In3CuO (P4/mbm) was studied in MACE-MPA-0 (machine-learned potential) (remark: doubtful: it relaxed to a cell whose proportions differ from the given one's by over 8%; without LO-TO splitting), where its ω_max(Γ) equals 668 cm-1. Within DFT-PBEsol, SrPdSn2 (No. 63) (remark: without LO-TO splitting) is found to have an ω_max(Γ) of 199 cm-1. Within DFT-PBEsol, ordered Ga0.5Al0.5As (No. 115) (shear strain of +1.8% between the [100] and [001] directions) (remark: without LO-TO splitting) is found to have an ω_max(Γ) of 384 cm-1. Within PET-OMAD-S (machine-learned potential), CdAl2B6 (P6/mmm) (remark: without LO-TO splitting) is found to have an ω_max(Γ) of 941 cm-1. Within PET-OMat-S (machine-learned potential), Fe2Co3Cu3 (No. 115) (remark: without LO-TO splitting) is found to have an ω_max(Γ) of 270 cm-1. MgInSnP (No. 99) was studied in SevenNet-l3i5 (machine-learned potential) (remark: without LO-TO splitting), where its ω_max(Γ) equals 280 cm-1. Within PET-OMAD-S (machine-learned potential), Ir7Pb (No. 225) (remark: without LO-TO splitting) is found to have an ω_max(Γ) of 213 cm-1. Sc5FePd4 (P4/mmm) was studied in SevenNet-l3i5 (machine-learned potential) (remark: without LO-TO splitting), where its ω_max(Γ) equals 267 cm-1. Within MACE-MPA-0 (machine-learned potential), SnB2MoO6 (R-3) (remark: without LO-TO splitting) is found to have an ω_max(Γ) of 1051 cm-1. Within SevenNet-0 (machine-learned potential), Mn2IrZn2PtAl2 (No. 115) (remark: doubtful: it relaxed to a cell whose proportions differ from the given one's by over 8%; without LO-TO splitting) is found to have an ω_max(Γ) of 306 cm-1. Pt2CuAl (No. 65) was studied in hybrid DFT (HSE06) (remark: without LO-TO splitting), where its ω_max(Γ) equals 264 cm-1. Within DFT-PBEsol, WO3 (No. 191) (remark: without LO-TO splitting) is found to have an ω_max(Γ) of 851 cm-1. Within DFT-PBEsol, BaAl2Hf2O8 (P-3) (remark: without LO-TO splitting) is found to have an ω_max(Γ) of 972 cm-1. Sc8ZrN6 (No. 148) was studied in MACE-MPA-0 (machine-learned potential) (remark: without LO-TO splitting), where its ω_max(Γ) equals 492 cm-1. Within PET-OMat-S (machine-learned potential), Ti3WAl2 (No. 123) (remark: without LO-TO splitting) is found to have an ω_max(Γ) of 312 cm-1. NiNb2S4Se2 (No. 12) was studied in rVV10 (remark: without LO-TO splitting), where its ω_max(Γ) equals 369 cm-1. NbW4Si3C8 (P3m1) was studied in PET-MAD-S 1.6 (machine-learned potential) (remark: without LO-TO splitting), where its ω_max(Γ) equals 760 cm-1. rock-salt YN (under biaxial strain of -1.6% in the (110) plane) was studied in SOGGA (remark: without LO-TO splitting), where its ω_max(Γ) equals 253 cm-1. Cs2AgIrCl6 (No. 225) was studied in SevenNet-l3i5 (machine-learned potential) (remark: without LO-TO splitting), where its ω_max(Γ) equals 297 cm-1. CrPt9Cu2 (No. 123) was studied in DFT (r2SCAN) (remark: doubtful; without LO-TO splitting), where its ω_max(Γ) equals 213 cm-1. MgAuCl3 (No. 148) was studied in PET-OMAD-S (machine-learned potential) (remark: without LO-TO splitting), where its ω_max(Γ) equals 320 cm-1. Nb4AlSn (I422) was studied in DFT-PBEsol (remark: without LO-TO splitting), where its ω_max(Γ) equals 393 cm-1. Within MACE-MPA-0 (machine-learned potential), AlNbO4 (No. 13) (remark: without LO-TO splitting) is found to have an ω_max(Γ) of 783 cm-1. Within DFT-PBEsol, CaCu2Sn2 (No. 139) (remark: without LO-TO splitting) is found to have an ω_max(Γ) of 194 cm-1.